DFT results

| Crystal | Space group | Functional | Volume per atom [Å³ per atom] |
|---|---|---|---|
| hexagonal ScMg2Ir2Ga3 | P-6m2 | GGA-PBE | 18 |
| monoclinic Cr2VO6 | Cm | r2SCAN+U | 10 |
| GeWO4 | I41/a | r²SCAN | 10 |
| rhombohedral CaMg5N4 | R3m | r²SCAN | 13 |
| ZnAl2Te4 | P-4m2 | r2SCAN+rVV10 | 31 |
| orthorhombic rubidium tribromide | Pnma | r²SCAN | 36 |
| monoclinic Lu2Mn2Si2C | C2/m | r²SCAN | 15 |
| monoclinic ZrTa2B7 | C2/m | r²SCAN | 10 |